Calculations on a wurtzite-phase Ga0.67Sc0.33N (0001) layer between two grounded N-terminated TaN (111) contacts (8 cation monolayers, alloy ordered with zigzag chains of the minor cation, misfit taken up by straining the rocksalt TaN, atomically abrupt interfaces, no domain walls, numbering starts at the interface with negative polarization charge) with r2SCAN+rVV10 (remark: not checked against measurements; the electrode is strained by up to 6.5%; an electrode reconstructed) yield a DOS at the Fermi level in cation layer 1 of 0.0037 per eV per cation, a DOS at the Fermi level in cation layer 2 of 0.00036 per eV per cation, a DOS at the Fermi level in cation layer 3 of 3.8e-05 per eV per cation, a DOS at the Fermi level in cation layer 4 of 8.3e-06 per eV per cation, a DOS at the Fermi level in cation layer 5 of 2e-05 per eV per cation and a DOS at the Fermi level in cation layer 6 of 0.00024 per eV per cation.

With HSEsol, we obtain for F on O's site next to interstitial F in InGaZnO4 (P2/m) (with its cations ordered, in its lowest form at each charge) (remark: not checked against measurements) a lowest eigenvalue of the elastic dipole tensor in charge state 0 (positive for lattice expansion) of 6.7 eV, a P2 (q = 0), elastic dipole tensor eigenvalue with P1 ≤ P2 ≤ P3 (positive for expansion) of 13.9 eV and a largest principal value of the elastic dipole tensor in charge state 0 (positive for lattice expansion) of 17.7 eV.

With r2SCAN meta-GGA, we obtain for an O atom (bonded to 2 In and 1 Ga; 3.43 Å from the defect) at interstitial H (charge -1; as a hydroxyl; nearest metals Zn at 2.5 Å, Ga at 2.6 Å, In at 2.8 Å, In at 2.9 Å and In at 3.0 Å) in amorphous In-Ga-Zn-O (In:Ga:Zn = 2:3:1) (remark: not checked against measurements; a learned potential made the glass; metals trap two of the electrons, and in HSE06 such forms are almost never as stable as charge +1; includes a lasting rearrangement of the glass; without the cell's charged background, about 0.2 eV higher per unit of positive charge; with the core hole its sign may differ) an initial-state O 1s core-level shift (CLS) from the mean O binding energy in the defect-free film of -0.43 eV and a defect-induced initial-state shift in the O 1s binding energy of the same atom of -0.27 eV.

With r2SCAN+rVV10, we obtain for the reaction Mo(MeCp)(CO)2(NO) → O* + C8H7MoNO2* (Mo(MeCp)(CO)2(NO) = dicarbonyl(methylcyclopentadienyl)(nitrosyl)molybdenum) at a full inhibitor layer of (dimethylamino)trimethylsilane (bound by SiMe3(NMe2) → SiC5H14N* + ½ H2; 2.0 per nm²) on bare Mo(110) surface (simulation cell cross-section 1.54 nm²) (remark: the inhibitors move aside, over an unknown barrier) a dTS(N–O), reacting atoms of 1.71 Å, a dTS(N–Mo), reacting atoms of 2.13 Å and a dTS(O–Mo), reacting atoms of 1.95 Å.

Calculations on the entrance-channel complex of the gas-phase Ta(CH3)3Cl2 + H → Ta(CH3)3Cl + HCl abstraction (S = 1/2) with ωB97X-D3(BJ) yield an interatomic distance R(Ta-Cl) for the bond cleaved during the reaction of 2.46 Å, a Ta-Cl MBO (bond broken on reaction) of 0.76, a H–Cl distance (bond formed in the reaction) of 1.82 Å and a Mayer bond order (MBO) of the H–Cl bond created during the reaction of 0.29.

With PBEsol (partly with r2SCAN force constants) + T-matrix and Boltzmann transport, we obtain for C incorporated on the O sublattice in rutile germanium oxide (charge state 0, defect concentration 1×10²⁰ cm⁻³, orientational average) (remark: the same calculation in r2SCAN missed its lab check; the change in the bonds probably reaches beyond the atoms calculated) a kL (T = 200 K) of 61.0 W/m·K, a kL (T = 400 K) of 27.9 W/m·K and a kL (T = 600 K) of 18.2 W/m·K.

Calculations on the etch step (*N)3Si(OH) + H2O(g) → (*N)2Si(OH)2 + *NH (H2O breaking the Si-N back bond, with a neighbouring group of the surface as the proton's relay) on Si3N4 (amorphous, surface NH2: 4.3 nm⁻², surface NH: 4.3 nm⁻²) (Si site with initial bond lengths Si-O 1.65 Å and Si-N 1.74, 1.75, 1.77 Å, breaking the 1.75 Å bond, 1.16 nm² cell) with transition-state theory on r2SCAN+rVV10 (remark: this method missed its lab check on barriers; its edge-sharing tetrahedra may be unusually reactive; one patch of a glass that a learned potential made; one site of one small amorphous model; the surface is metastable, as it has a lower form) yield a log10 of the elementary-step rate per free surface site in s⁻¹ from the gas at p = 1 Torr and T = 25 °C of -24.5, a log10 of the elementary-step rate per free surface site in s⁻¹ from the gas at p = 1 Torr and T = 250 °C of -13.3, a log10 of the elementary-step rate per free surface site in s⁻¹ from the gas at p = 1 Torr and T = 600 °C of -7.2, a log10(k/s⁻¹) for barrier crossing from the adsorbed state at 25 °C of -23.0, a log10(k/s⁻¹) for barrier crossing from the adsorbed state at 250 °C of -7.9 and a log10(k/s⁻¹) for barrier crossing from the adsorbed state at 600 °C of 0.2.

Calculations on the aqueous cleavage of the As-O bond of As(OH)2-OAs(OH)2 (a cluster model of the native oxide of a III-V compound of As) by HF (explicit solvation by 3 further H2O, 1 mol dm⁻³ etchant, associative mechanism as an alternative to the lowest route found) with r2SCAN-D4/SMD//B3LYP-D4 (remark: this method missed its lab check) yield a Gibbs free energy barrier at 25 °C (largest rise from the reactants or any preceding minimum) of 56.0 kJ/mol.

Calculations on the reaction cyclo[CCCH2CH2CH(O)CHCH2CH2]* + O* → cyclo[CCCH2CH2CCH(O)CH2CH2]* + OH* on Ir(211) with harmonic transition-state theory on optB88-vdW//rev-vdW-DF2 (remark: the same calculation in rev-vdW-DF2 missed its lab check on barriers; a lower path, on which other bonds change too, may exist; a much lower path may exist) yield a log10 of the forward rate coefficient in s⁻¹ per surface site at 200 °C, for unit coverages of the reactants of -10.6, a log10 of the forward rate coefficient in s⁻¹ per surface site at 300 °C, for unit coverages of the reactants of -6.4, a log10 of the forward rate coefficient in s⁻¹ per surface site at 400 °C, for unit coverages of the reactants of -3.5 and a log10 of the reverse rate coefficient in s⁻¹ per surface site at 300 °C, for unit coverages of the reacting species of -3.8.

With transition-state theory on optB88-vdW//r2SCAN+rVV10, we obtain for the reaction Ti(NMe2)4 → Ti(NMe2)3* + NMe2* (Ti(NMe2)4 = tetrakis(dimethylamido)titanium) at a full inhibitor layer of acetic acid (bound by AcOH → C2H3O2* + ½ H2; 7.6 per nm²), less one molecule per cell, on bare Ru(0001) surface (1.57 nm² surface unit cell, gas-phase pressure of 10 Pa) (remark: not checked against measurements; a surface atom is drawn up, over an unknown barrier; from a constrained structure, not a true saddle; the final products' energy is unknown; with estimated vibrations) a log₁₀ of the net reaction rate per surface site (s⁻¹) at 150 °C, side reactions ignored of -69.0, a log₁₀ of the net reaction rate per surface site (s⁻¹) at 250 °C, side reactions ignored of -57.1 and a log₁₀ of the net reaction rate per surface site (s⁻¹) at 350 °C, side reactions ignored of -49.0.

With HSE06 ΔSCF on r2SCAN+rVV10 geometries, we obtain for an N atom (in C7H13N2Zr; bonded to 2 H and Zr; accepting an H bond from O) of the adsorbed product of the step O-Zr(C5H5)(NMe2)2* + NH3 → O-Zr(C5H5)(NH2)(NMe2)* + HNMe2 (earlier: ZrCp(NMe2)3 binds at O-H and loses NMe2 as HNMe2) on silanol-terminated SiO2 (α-cristobalite, (101) face) with 4.9 single ≡Si–OH sites per nm² (coverage = 0.61/nm2) (remark: its lab check passed, but had no case like this; the product may have lower forms) a N 1s BE (vs. E_vac of the adsorbate-free surface, one-point calibration to experiment) of 403.38 eV.

Calculations on the gas-phase dissociative ionization e⁻ + ZrFCl3 → ZrFCl2 + Cl⁺ + 2 e⁻ with ωB97M-V//ωB97X-D3(BJ) (remark: not checked against measurements) yield a reaction threshold energy from thermochemistry at 0 K of 17.90 eV.

Calculations on an Pt adatom on monolayer 1H-MoS2 (free-standing, one S vacancy in the upper face) under 2% biaxial tension (at the transition state for crossing the sheet) with r2SCAN+rVV10 yield an energy cost of deforming the sheet of 5.39 eV.

With r2SCAN+rVV10, we obtain for acetic acid adsorbed on a free monolayer of MoS2, with one top S in 16 missing (coverage 0.72 per nm², intact) (remark: not checked against measurements) an energy of adsorption, negative when adsorption is favorable of -0.41 eV.

With DFT (PBEsol), we obtain for a Na interstitial in zincblende GeSi (ordered approximant, net defect charge +1 e) a d(Na–Ge) for the 4 closest Ge atoms of 2.56 Å, a force constant k of the Na–Ge stretch (4 nearest Ge atoms) of 4.1 eV/Å², a d(Na–Si) for the 6 closest Si atoms of 2.83 Å and a force constant k of the Na–Si stretch (6 nearest Si atoms) of 1.8 eV/Å².

Calculations on Si randomly substituted for Pt in platinum monosilicide (PtSi) (Pnma) (3.0 defects per 100 lattice sites, i.e. 6% of the Pt sublattice) with DFT (PBEsol) (remark: the perfect host distorts too; many defects may have changed form on relaxing) yield a D_calc of 11.8 g cm⁻³ and a relative volume difference from the pristine crystal with the same number of sites (uncertain by 0.5 percentage points or more) of 0.6 %.

With r2SCAN meta-GGA, we obtain for an O atom (neighbours Ga at 1.80 Å (which has 3 O), Zn at 2.08 Å (5 O), Zn at 2.13 Å (4 O); 2.07 Å from the defect) at an O vacancy (charge +1; the missing O was bonded to 1 In, 1 Ga and 2 Zn; nearest metals Ga at 1.6 Å, In at 2.1 Å, Zn at 2.2 Å, Zn at 2.9 Å and Zn at 2.9 Å) in amorphous In-Ga-Zn-O (In:Ga:Zn = 5:1:6) (remark: a learned potential made the glass; it may ionize in a larger cell; this form is never the stable one in HSE06) a s-orbital spin population in the atom's PAW sphere of 0.005 electrons and a l = 1 projected spin population in the atom's PAW augmentation sphere of 0.081 electrons.

With ωB97M-V//ωB97X-D3(BJ), we obtain for the gas-phase ion-pair formation e⁻ + WH3 → WH2⁺ (rearranged) + H⁻ + e⁻ (remark: not checked against measurements) a reaction threshold energy from thermochemistry at 0 K of 10.48 eV.

Calculations on NiF(ads) on NiSi2(111) with Si termination with optB88-vdW//rev-vdW-DF2 (remark: the same calculation in rev-vdW-DF2 missed its lab check) yield a formation energy (reference species: Ni(s), HF(g), H2(g)) of -0.25 eV.

With HSE06 hybrid DFT, we obtain for Zr3Cu2Zn (Fd-3m) (r2SCAN-relaxed structure) an average Fermi velocity of 2.50 ×10⁵ m/s.

With transition-state theory on optB88-vdW//r2SCAN+rVV10, we obtain for the reaction Mo(MeCp)(CO)2(NO) → Mo(MeCp)(CO)(NO)* + CO* (Mo(MeCp)(CO)2(NO) = dicarbonyl(methylcyclopentadienyl)(nitrosyl)molybdenum) at a full inhibitor layer of (dimethylamino)trimethylsilane (bound by SiMe3(NMe2) → SiC5H14N* + ½ H2; 2.0 per nm²) on bare W(110) surface (1.48 nm² surface unit cell, gas-phase pressure of 10 Pa) (remark: not checked against measurements; from a constrained structure, not a true saddle; the inhibitors move aside, over an unknown barrier; the top may be a constrained point on the way into the layer; with estimated vibrations) an activation energy of the reaction from the adsorbed state, from the local Arrhenius slope at 250 °C of 0.77 eV, a common logarithm of the forward reaction rate coefficient (per second, from the adsorbed state) at 250 °C of 4.6 and a log10 of the reactive sticking coefficient at 250 °C of -6.9.

Calculations on an O atom (bonded to 2 In and 2 Zn; 3.44 Å from the defect) at interstitial H (charge -1; as H on metal; nearest metals Ga at 1.6 Å, Zn at 2.0 Å, In at 2.7 Å, Zn at 3.0 Å and Zn at 3.3 Å) in amorphous In-Ga-Zn-O (In:Ga:Zn = 4:2:3) with r2SCAN meta-GGA (remark: not checked against measurements; a learned potential made the glass; usually not the lowest form at this charge; without the cell's charged background, about 0.2 eV higher per unit of positive charge; with the core hole its sign may differ) yield an initial-state O 1s core-level shift (CLS) from the mean O binding energy in the defect-free film of -0.20 eV and a defect-induced initial-state shift in the O 1s binding energy of the same atom of -0.10 eV.

With r2SCAN ΔSCF, we obtain for an O atom (of a hydroxyl; neighbours Ga at 1.92 Å (which has 4 O), Zn at 2.09 Å (4 O), Zn at 2.14 Å (4 O); H at 1.004 Å; 1.0 Å from the defect) at interstitial H (charge +1; as a hydroxyl; nearest metals Ga at 2.5 Å, Zn at 2.5 Å, Zn at 2.5 Å, Zn at 2.6 Å and Zn at 2.9 Å) in amorphous In-Ga-Zn-O (In:Ga:Zn = 1:1:4) (remark: a learned potential made the glass; without the cell's charged background, about 0.2 eV higher per unit of positive charge) a ΔBE(O 1s) relative to the O mean in the defect-free film of 2.07 eV.

Calculations on single V atom on freestanding pristine monolayer 1T-HfS2 with rev-vdW-DF2 on r2SCAN+rVV10 geometries (remark: not checked against measurements; the saddle is unconfirmed; an electronic state is unsure; assumes that the spin changes freely) yield an energy barrier for passing through the monolayer from the landing site of 2.56 eV.